First-principles data

adlayer of Cp on Si-terminated IrSi(011) (axes b < a < c), 1.57 nm² cell / optB88-vdW//rev-vdW-DF2 (remark: not checked against measurements; at best metastable in rev-vdW-DF2; a forced packing, past saturation) / E_f per adsorbate at 5.7 nm⁻² (average, referenced to CH₄(g) and H₂(g)): 6.11 eV
A-La₂O₃, Hᵢ, charge +1 / r2SCAN meta-GGA / O Bader charge (one atom, 1.0 Å from the defect center): -1.38 e / O Bader charge (one atom, 2.0 Å from the defect center): -1.38 e / mean Bader charge on 2 La atoms at 2.4 Å from the defect centre: 2.06 e / La Bader charge (one atom, 2.9 Å from the defect center): 2.08 e / mean Bader charge on 2 O atoms at 2.9 Å from the defect centre: -1.37 e / La Bader charge (one atom, 3.0 Å from the defect center): 2.09 e
C2/m β-Ga₂O₃ as a free-standing (-201) film of 6 cation layers, indexed on a 12.2 × 3.0 × 5.8 Å cell, bare / one-shot HSE06 on r²SCAN+rVV10 orbitals and geometries (remark: not checked against measurements; the k-mesh can miss a band edge) / electron affinity measured from the bulk E_C to the mean of the two surface vacuum levels: 5.05 eV
bare Ru(0001), reaction C6H17N2Si* + H2O → SiMe2(NMe2)2 + OH* at a full inhibitor layer of bis(dimethylamino)dimethylsilane (bound by SiMe2(NMe2)2 → SiC6H17N2* + ½ H2; 1.9 per nm²), 1.57 nm² cell / r²SCAN+rVV10 (remark: the reference surface relaxed to a lower form) / d_TS(H–C) of the bond formed in the reaction: 1.39 angstrom / d_TS(O–H) of the bond cleaved in the reaction: 1.23 angstrom / d_TS(C–Ru) of the bond cleaved in the reaction: 2.42 angstrom / N-Ru interatomic distance at the TS geometry (shorter of two bonds broken in the reaction): 2.32 angstrom / nitrogen–ruthenium distance in the transition state for the longer of the two such bonds broken in the reaction: 2.34 angstrom / TS imaginary frequency (lower bound): 1229 cm^-1
C adatom layer on NiSi(111) terminated by both Ni and Si atoms, 1.16 nm² cell / RPBE//rev-vdW-DF2 (remark: not checked against measurements; lies above a mixture of thinner and denser layers in rev-vdW-DF2) / E_f per adsorbate at 3.5 nm⁻² (average, referenced to CH₄(g) and H₂(g)): 2.37 eV
a parallel bilayer of WS2 midway between AbA BcB and AbA CaC stacking, at +2% biaxial strain, sites lettered from the bottom, anions in capitals / r²SCAN+rVV10 (remark: not checked against measurements) / total energy referenced to the AbA BcB-stacked structure: 14.93 meV per unit cell / perpendicular distance between facing atomic planes of neighbouring layers: 3.221 angstrom
one Sb atom on free-standing monolayer 1H-NbS2 with two S vacancies, one in each face and as close as they can be / r²SCAN+rVV10 on rev-vdW-DF2 geometries (remark: not checked against measurements; noisy, as this method makes the sheet falsely magnetic) / E_b for penetration through the sheet, from the landing site: 1.11 eV
Br⁺ fragment ion production via e⁻ + MoCl₃Br₂ → MoCl₃Br + Br⁺ + 2e⁻ in the gas phase / ωB97M-V//ωB97X-D3(BJ) (remark: not checked against measurements) / thermochemical threshold E_th(0 K): 12.70 eV
single Sb atom on freestanding 1T-PtS₂ monolayer with one S vacancy in the top S layer, where it lands from above / r²SCAN+rVV10 / Sb Bader charge: 0.75 e / Hirshfeld atomic spin moment, Sb: 0.17 μ_B / total magnetisation: 1 μ_B / minimum Sb–Pt separation: 2.61 angstrom
non-crystalline InGaZnO₄, In atom (neighbours O at 2.04, 2.08, 2.11, 2.14 and 2.19 Å; nearest metal Ga at 2.93 Å; 3.88 Å from the defect) at an O vacancy (charge +2; the missing O was bonded to 1 In and 2 Ga; nearest metals In at 2.1 Å, Ga at 2.6 Å, Ga at 2.7 Å, Ga at 2.8 Å and Zn at 3.0 Å) / HSE06 on r²SCAN geometries (remark: such values missed their lab check, which had only other elements; a learned potential made the glass; includes a lasting rearrangement of the glass) / QCC C_Q for In-115: 334 MHz / η (EFG): 0.26
ZrO₂ in the tetragonal P42/nmc structure with Gd replacing 6.25% of the cations and F replacing 3.12% of the anions, stress-free, one quasi-random Zr30Gd2O62F2 cell / r²SCAN+rVV10 / CN_eff(Gd): 7.7 / average bond length of Gd: 2.335 angstrom / CN_eff(Zr): 6.6 / average bond length of Zr: 2.153 angstrom / CN_eff(O): 3.3 / average bond length of O: 2.160 angstrom
aqueous oxidation of the Si-H bond of Si(SiH3)(CH3)(OH)-H (a cluster model of silicon with carbon) by HO2⁻, 3 further explicit waters, etchant at 1 mol/L, multistep oxidation / ωB97M-V/SMD//B3LYP-D4 (remark: this method missed its lab check) / free energy of activation ΔG_act (25 °C, max. rise from reactants or any prior minimum): 65.7 kJ mol⁻¹ / log10 of the per-bond transition state theory rate in s⁻¹ at 25 °C in 1 M etchant: 1.3 / log10 k_Eyring (second order, per bond, k in L mol⁻¹ s⁻¹, dilute limit, 25 °C): 2.1
anatase TiO₂, N_O, charge 0, spin 1/2, about C2v symmetry, nucleus: O with 3 Ti at 1.92 to 1.99 Å, 3.12 Å from the atom with the most spin, mean of 2 alike / r²SCAN on HSE06 geometries (remark: this charge is never the stable one; the sign means little, as η is near 1) / ¹⁷O quadrupole coupling constant: -0.94 MHz
non-crystalline In–Ga–Zn oxide with [In]:[Ga]:[Zn] = 1:4:1, O atom (neighbours Ga at 1.87 Å (which has 4 O), Ga at 1.87 Å (3 O), Ga at 2.13 Å (5 O), In at 2.56 Å (6 O); 2.9 Å from the defect) at an O vacancy (charge +1; the missing O was bonded to 3 Ga and 1 Zn; nearest metals Ga at 1.7 Å, Ga at 2.0 Å, Ga at 2.4 Å, Zn at 2.6 Å and Ga at 3.6 Å) / LAK on r²SCAN geometries (remark: a learned potential made the glass; this form is never the stable one in HSE06) / s-channel spin population in the atom's projector augmented-wave sphere: 0.004 electrons / p contribution to the atom's net spin in its projector augmented-wave (PAW) sphere: 0.056 electrons
single Cu-for-Ir substitution 4.4 Å under the mixed Al–Ir termination of IrAl(110) / BEEF-vdW on rescaled rev-vdW-DF2 geometries (remark: the same calculation in rev-vdW-DF2 missed its lab check on pure metals) / substitution energy of Cu for Ir relative to bulk Cu and bulk Ir: 1.54 eV
gaseous Ru(OAc)3⁻, singlet, anion of: tris(acetato)ruthenium / ωB97X-D3(BJ) / central atom–ligand distance d(Ru–O): 2.160 angstrom / smallest O–Ru–O valence angle: 61 deg / widest angle at ruthenium between two Ru–O bonds: 164 deg
a shorted capacitor of wurtzite Al0.67Sc0.33N (0001) between Ti-ended TiN(111) electrodes, 8 cation planes thick, ordered alloy with zigzag chains of the rarer cation, rock-salt TiN strained to fit the film, abrupt single-domain model, with 1/3 N removed for each outermost cation at its top interface, polarized away from the top interface / PBEsol on r²SCAN+rVV10 geometries (remark: not checked against measurements; the electrode is strained by up to 5.6%; includes any change in the interface's reconstruction) / energy change from the stoichiometric interface (relative to N2 at 0 K, uncorrected): 3.05 eV per N removed
aqueous conversion of [Fe(C3H7NO2)(OH)(H2O)4]²⁺ (octahedral, sextet, ligand bound by 1 carboxyl O, protonated at amine N) to [Fe(C3H7NO2)(OH)(H2O)3]²⁺ (trigonal bipyramidal, sextet, ligand bound by 1 carboxyl O, protonated at amine N), balanced by liquid water; ligand, in any protonation state: β-alaninate / ωB97M-V/SMD//B3LYP-D4 with no outer waters (remark: not checked against measurements) / standard ΔG at 25 °C: 13.4 kJ mol⁻¹
amorphous In-Ga-Zn oxide (In:Ga:Zn = 2:1:2), Zn atom (bonded to 4 O; 3.24 Å from the defect) at interstitial H (charge -1; as a hydroxyl; nearest metals Zn at 2.6 Å, In at 2.7 Å, In at 2.7 Å, Zn at 2.9 Å and In at 2.9 Å) / LAK on r²SCAN geometries (remark: such values missed their lab check; a learned potential made the glass; it may ionize in a larger cell; metals trap two of the electrons, and in HSE06 such forms are almost never as stable as charge +1) / ⁶⁷Zn quadrupole coupling constant (C_Q): 18.8 MHz
5-layer stack of MoS2 in AbA CaC AbA BaB AcA stacking, sites lettered from the bottom, anions in capitals / rev-vdW-DF2 (remark: not checked against measurements) / lattice constant set equal to that of the freestanding monolayer: 3.163 angstrom / interlayer binding energy per van der Waals gap: 22.68 meV/Å^2 / potential step (top vacuum minus bottom vacuum): -63.1 mV / out-of-plane dipole moment per unit area P_2D (positive upward): -0.559 pC/m
non-crystalline In–Ga–Zn oxide with [In]:[Ga]:[Zn] = 5:1:3, In atom (with a share of the trapped electrons; neighbours O at 2.08, 2.22, 2.28 and 2.59 Å; nearest metal In at 2.84 Å; 2.0 Å from the defect) at an O vacancy (charge 0; the missing O was bonded to 3 In and 1 Ga; nearest metals In at 2.0 Å, In at 2.1 Å, In at 2.3 Å, Ga at 2.6 Å and In at 3.5 Å) / LAK on r²SCAN geometries (remark: such values missed their lab check, which had only other elements; a learned potential made the glass; it may ionize in a larger cell) / QCC C_Q for In-115: -387 MHz / η (EFG): 0.57
trigonal Y₂CH₂ (P-3m1), r2SCAN structure / HSE06 + Boltzmann transport with a constant mean free path (remark: not checked against measurements; its Fermi surface is small, so slight doping could change this greatly) / transverse Lorentz-force magnetoresistance Δρ/ρ (mean over three axes, B × MFP = 100 T nm): 2.4 % / transverse Lorentz-force magnetoresistance Δρ/ρ (mean over three axes, B × MFP = 1000 T nm): 170 % / longitudinal orbital MR (three-axis average, field × mean free path = 100 T nm): 0.47 % / longitudinal orbital MR (three-axis average, field × mean free path = 1000 T nm): 9.6 %
Σ57 (871)[-111] symmetric tilt grain boundary in fcc Ir / r2SCAN meta-GGA (remark: this method missed its lab check) / γ_GB: 1.63 J m⁻² / excess volume per unit area: 0.30 angstrom
CH₃CH(CH₃)CH₃* formation via Ta(CH₃CH(CH₂)CH₃)Cl₄* + H* → TaCl₄* + CH₃CH(CH₃)CH₃* on the Al₃Ta(110) surface terminated by aluminum / rev-vdW-DF2 (remark: this method missed its lab check; a lower minimum lies just before the saddle) / activation energy relative to the separately adsorbed reactants: 0.09 eV
addition channel of the gas-phase MoOCl₃ + H₂ reaction leading to MoH(OH)Cl₃ / PBE0-D3(BJ)//ωB97X-D3(BJ) (remark: not checked against measurements) / H(products) − H(reactants) at 298 K: 57.3 kJ mol⁻¹
pristine MgO(100), surface Mg atom (bonded to 5 O, and to N of the adsorbate; 0.3 Å above the adsorbate-free surface's top heavy atom) beside the adsorbed product of the step SiMe3(NMe2) → SiMe3* + NMe2*, coverage 0.71 per nm² / PBEsol ΔSCF on r²SCAN+rVV10 geometries (remark: its lab check passed, but had no case like this; the product may have lower forms) / E_B(Mg 2p3/2) − E_B(substrate Mg 2p3/2): 0.05 eV
S substituting for Co at the coincidence interface of Si-terminated CoSi2(111) with two sheets of graphene, one solute atom per 1.10 nm², matched at 3:7 surface cells, rotated by 10.9°, graphene strained by 0.1% and 0.1% / rev-vdW-DF2 (remark: not checked against measurements; an idealized interface, with no sites tried inside the graphene; the solute relaxes over 1 Å off that site) / segregation energy at the most stable site, relative to a substitutional site in bulk CoSi₂ (negative = favorable segregation): -1.70 eV
Mo(HF)NF on Mo/N-terminated β-Mo₂N(001) / RPBE//rev-vdW-DF2 (remark: the same calculation in rev-vdW-DF2 missed its lab check; some starts fell apart, so it may be short-lived) / formation energy relative to Mo(s), HF(g), NH₃(g) and H₂(g): -0.01 eV
missing O atom near the interface of amorphous HfO₂ with amorphous InGaZnO₄, 2.0 Å into the amorphous InGaZnO4 from interface 2, total charge 0, reaction: the O vacancy + H2 → 2 H on its cations / r2SCAN meta-GGA (remark: one path at one site in one model; only H's modes are counted; not checked against measurements) / zero-point energy of the transition state minus that of the reactant state, with hydrogen: -0.095 eV / forward-barrier shift from zero-point motion with deuterium: -0.067 eV / zero-point energy correction to the reverse barrier for hydrogen: -0.038 eV / zero-point energy correction to the reverse barrier for deuterium: -0.027 eV / ZPE correction to the reaction energy (H): -0.057 eV / ZPE(final state) − ZPE(initial state), D isotope: -0.040 eV
monoclinic ordered Ga₀.₁₂₅Al₀.₈₇₅N (Cm), Cd_Al, an ordered alloy, on the 2a site with 4 N neighbours at a mean 1.90 Å / DD-RSH-CAM (remark: a lower state may be missing; this method missed its lab check) / (+/0) charge transition level above the VBM: 0.77 eV / (+/0) charge transition level below the CBM: 5.22 eV / (0/-) charge transition level above the VBM: 1.50 eV / (0/-) charge transition level below the CBM: 4.48 eV
I⁺ fragment ion production via e⁻ + VCl₃I → VCl₃ + I⁺ + 2e⁻ in the gas phase / PBE0-D3(BJ)//ωB97X-D3(BJ) (remark: not checked against measurements; includes a large, rough spin-orbit shift) / thermochemical threshold E_th(0 K): 12.08 eV
adsorbed NbBr₅ + adsorbed Si → adsorbed NbBr₄ + adsorbed SiBr on Si-terminated NbSi₂(10-12) / optB88-vdW//rev-vdW-DF2 (remark: the same calculation in rev-vdW-DF2 missed its lab check; further bonds break past the saddle) / activation energy relative to the separately adsorbed reactants: 0.51 eV